{"compound": "Ag2 Fe1 La5(010)", "space_group": "Pbam, No. 55", "system": "t_film = 6.1 Å", "method": "hybrid DFT (HSE06)", "remark": "doubtful", "DOS within ~0.2 eV of EF [states/eV per atom]": 0.800}
{"compound": "Pd3 V2(001)", "space_group": "Cmcm, No. 63", "system": "t_film = 8.7 Å", "method": "DFT (r2SCAN)", "DOS within ~0.2 eV of EF [states/eV per atom]": 1.098}
{"compound": "Ta1 Ti2 Zn6(10-10)", "space_group": "P6/mmm, No. 191", "system": "t_film = 6.3 Å", "method": "optPBE-vdW", "DOS within ~0.2 eV of EF [states/eV per atom]": 1.178}
{"compound": "Ni1 Ru4 Y5(110)", "space_group": "P4/mmm, No. 123", "system": "t_film = 4.8 Å", "method": "hybrid DFT (HSE06)", "remark": "doubtful", "DOS within ~0.2 eV of EF [states/eV per atom]": 0.475}
{"compound": "Ir3 La2 Ru1(10-10)", "space_group": "P63/mmc, No. 194", "system": "t_film = 14.1 Å", "method": "hybrid DFT (HSE06)", "DOS within ~0.2 eV of EF [states/eV per atom]": 0.555}
{"compound": "TaNbVW", "space_group": "F-43m", "system": "(110) surface, 4.5 Å film", "method": "r2SCAN+SOC", "DOS within ~0.2 eV of EF [states/eV per atom]": 1.559}
{"compound": "Fe1 Mn1(11-20)", "space_group": "P-6m2, No. 187", "system": "t_film = 7.3 Å", "method": "N12", "remark": "doubtful", "DOS within ~0.2 eV of EF [states/eV per atom]": 1.266, "spin polarization around the Fermi energy [%]": 9.54, "largest local spin magnetic moment μ_spin [μB]": 2.771}
{"compound": "ZrTaC2", "system": "(010) film, about 9 Å thick", "method": "DFT (PBEsol)", "DOS within ~0.2 eV of EF [states/eV per atom]": 0.198}
{"compound": "C1 Mo1 W1(10-10)", "space_group": "P-3m1, No. 164", "system": "t_film = 7.9 Å", "method": "r2SCAN+SOC", "DOS within ~0.2 eV of EF [states/eV per atom]": 0.617}
{"compound": "In1 La2 Pd6(10-11)", "space_group": "P-3m1, No. 164", "system": "t_film = 3.9 Å", "method": "DFT (PBEsol)", "DOS within ~0.2 eV of EF [states/eV per atom]": 0.539}
{"compound": "Nb2 V1 W1(110)", "space_group": "Fm-3m, No. 225", "system": "t_film = 4.5 Å", "method": "DFT (PBEsol)", "DOS within ~0.2 eV of EF [states/eV per atom]": 1.586}
{"compound": "L12 Pu3Ga(311)", "system": "t_film = 6.7 Å", "method": "DFT (LDA)", "remark": "not the ground state", "DOS within ~0.2 eV of EF [states/eV per atom]": 4.041, "spin polarization around the Fermi energy [%]": 72.64, "largest local spin magnetic moment μ_spin [μB]": 5.167}